DFT results

## BiInS3 (P2_1/m)
optB88-vdW results
remark: doubtful: it includes the strain energy of another functional's geometry
E_f: -0.6 eV atom⁻¹

## Bi3SbV6 (R3m)
PET-MAD-S 1.6 (machine-learned potential) results
E_f: 0.0 eV atom⁻¹

## 1T-vanadium ditelluride (P-3m1)
optB86b-vdW results
remark: doubtful: it includes the strain energy of another functional's geometry
E_f: -0.3 eV atom⁻¹

## tungsten telluride (R3m)
rVV10 results
E_f: 0.0 eV atom⁻¹
lab value: WTe2 (Pmn21): formation enthalpy -38 kJ/mol, or -0.131 eV/atom (single crystal, 298.15 K, fluorine combustion calorimetry)

## AlB5O (C2/m)
MACE-MPA-0 (machine-learned potential) results
E_f: -0.5 eV atom⁻¹

## Ga8SSe3Te4 (P3m1)
PET-OMat-S+D3(BJ) (machine-learned potential) results
E_f: -0.4 eV atom⁻¹

## C3N2Nb4 (C2/m)
LDA results
remark: doubtful: it includes the strain energy of another functional's geometry
E_f: -0.6 eV atom⁻¹

## Ge2LiN3 (Cmc2_1)
r²SCAN results
remark: doubtful
E_f: -0.5 eV atom⁻¹

## GdNaSSe (R3m)
GGA-PBEsol results
E_f: -1.8 eV atom⁻¹

## Ag4CoCu8Ni3 (P3m1)
PET-OMat-S (machine-learned potential) results
E_f: 0.2 eV atom⁻¹

## tetragonal cesium perrhenate (I4_1/amd)
GGA-PBEsol results
E_f: -1.9 eV atom⁻¹
lab value: CsReO4 (Pnma): formation enthalpy -1076 kJ/mol (298 K)

## As3Ga2In2N (Fmm2)
GGA-PBEsol results
E_f: -0.2 eV atom⁻¹

## STeTi (P3m1), two-dimensional crystal, 1L nanosheet
MACE-MPA-0 (machine-learned potential) results
remark: doubtful: it includes the strain energy of another functional's geometry
E_f: -1.0 eV atom⁻¹

## AsCa2P5 (Cm)
TPSS results
remark: doubtful: it includes the strain energy of another functional's geometry
E_f: -0.7 eV atom⁻¹

## Zn2SnSiN4 (Pc)
SCAN results
remark: doubtful: it includes the strain energy of another functional's geometry
E_f: -0.5 eV atom⁻¹

## In2N3Sc (Cmc2_1)
r²SCAN results
E_f: -0.7 eV atom⁻¹

## Nb3S2O2 (Pm)
GGA-PBE results
E_f: -1.5 eV atom⁻¹

## Ga2In6STe7 (Amm2)
GGA-PBE results
E_f: -0.3 eV atom⁻¹

## ZrTiO4 (C2/m)
GGA-PBEsol results
E_f: -3.3 eV atom⁻¹
lab value: ZrTiO4 (Pbcn): formation enthalpy -2024.1 kJ/mol (298 K)

## Ge4SnSiN8 (Pm)
PBE+D3(BJ) results
remark: doubtful: it includes the strain energy of another functional's geometry
E_f: -0.2 eV atom⁻¹

## Al5As3GaI3 (Cm)
PBEsol+D3(BJ) results
remark: doubtful: it includes the strain energy of another functional's geometry
E_f: -0.2 eV atom⁻¹

## ScGeSbTe3Se (Pm)
GGA-PBE results
remark: doubtful: it includes the strain energy of another functional's geometry
E_f: -0.6 eV atom⁻¹

## CoFe2Mn2 (C2/m)
optB86b-vdW results
remark: doubtful: it includes the strain energy of another functional's geometry
E_f: 0.1 eV atom⁻¹

## titanium monoxide (P-62m)
GGA-PBE results
E_f: -2.6 eV atom⁻¹
lab value: TiO (α): formation enthalpy -519 kJ/mol (298 K)

## AlGaIn2O6 (R3)
GGA-PBE results
E_f: -1.9 eV atom⁻¹

## CoSiV (F-43m)
PET-OMat-S (machine-learned potential) results
E_f: -0.5 eV atom⁻¹

## AgAlSb2Se5 (P3m1)
rev-vdW-DF2 results
E_f: -0.3 eV atom⁻¹

## NaSn2As2 (R-3m)
r²SCAN results
remark: doubtful: it includes the strain energy of another functional's geometry
E_f: -0.3 eV atom⁻¹

## Zn6Se3TeS2 (P2)
PBE+D3(BJ) results
remark: doubtful: it includes the strain energy of another functional's geometry
E_f: -0.5 eV atom⁻¹

## InP3Sb2 (P-6m2)
GGA-PBEsol results
E_f: 0.2 eV atom⁻¹

## Al3As4In2P (Imm2)
GGA-PBE results
remark: doubtful: it includes the strain energy of another functional's geometry
E_f: -0.4 eV atom⁻¹

## CsK3S6 (Cm)
GGA-PBEsol results
E_f: -0.8 eV atom⁻¹